Calculated properties

Within RPBE//rev-vdW-DF2, an adlayer of Cp on Al/Cu-terminated θ-CuAl2(101) (surface cell area 1.88 nm²) (remark: not checked against measurements; lies above a mixture of thinner and denser layers in rev-vdW-DF2) is found to have an average formation energy per adsorbate at a coverage of 2.7 nm⁻², relative to gas-phase CH4 and H2 of 6.87 eV. Within r2SCAN+rVV10//rev-vdW-DF2, an adlayer of C2H5 on Al/Cu-terminated η2-CuAl(001) (axes b < c < a) (1.23 nm² cell) (remark: not checked against measurements) is found to have an average formation energy per adsorbate at a coverage of 6.5 nm⁻², relative to gas-phase CH4 and H2 of 1.17 eV and an average formation energy per adsorbate at a coverage of 8.1 nm⁻², relative to gas-phase CH4 and H2 of 1.38 eV.